r2SCAN linear response, mean field run on Sr3Fe2O5Br2 (space group I4/mmm) finished: molecular-field Néel point from a linear-response calculation = 1191 K
r2SCAN meta-GGA run on LuMgCo4 (space group F-43m) finished: mass per unit volume = 8.61 g/cm³, energy of cohesion = 4.28 eV per atom, electronic density of states at the Fermi level N(E_F) = 1.02 per eV per atom
r2SCAN meta-GGA run on Cu2ZnGa2S5 (space group C222_1) finished: total magnetic moment per atom = 0.00 μ_B/atom
r2SCAN+rVV10 run on ordered LaBr0.5Cl2.5 (space group Pm) finished: mass per unit volume = 4.11 g/cm³, formation energy ΔE_cp relative to the most competing phases = 4 meV/atom, energy of cohesion = 4.84 eV per atom